Simulation summary

* monoclinic Ru₃Si₄ (space group C2/m): GGA-PBEsol DOS within ~0.2 eV of E_F 0.370 states/eV per atom
* RhNi6Au (space group P4/mmm): GGA-PBEsol DOS within ~0.2 eV of E_F 1.480 states/eV per atom, spin polarisation in the vicinity of the Fermi level -57.34 %, highest spin magnetic moment among all atomic sites 0.795 Bohr magnetons
* cubic SrTlO₃ (space group Pm3̄m): AM05 DOS within ~0.2 eV of E_F 0.327 states/eV per atom
* kotulskite (PdTe) (space group P6₃/mmc), applied [11̄00]–[0001] shear of +1.5%: r²SCAN DOS within ~0.2 eV of E_F 0.475 states/eV per atom, Fermi-surface average of v_F 5.940 10⁵ m/s, ΔE vs. the undeformed cell 0.172 meV/atom, tangential stress 0.231 GPa